Calculated properties

| compound | method | result |
|---|---|---|
| F-43m BeS(110) on Immm K2PtS2(011) | r2SCAN+rVV10 with HSE06 band edges | valence band offset of BeS with respect to K2PtS2 -2.75 eV; conduction band offset of BeS with respect to K2PtS2 -1.08 eV |
| I4/mmm Sr2TiO4(110) on R-3c AlF3(01-12) | r2SCAN+rVV10 with HSE06 band edges | valence band offset of Sr2TiO4 with respect to AlF3 3.98 eV; conduction band offset of Sr2TiO4 with respect to AlF3 -3.24 eV |